Simulation summary

DFT (r2SCAN) gives LaIr₃Zn₂ (P6/mmm) a formation energy of -0.51 eV/atom.